Simulation summary

Within r2SCAN, Mg3Al [Pm-3m] is found to have an E_form of 0.0 eV atom⁻¹.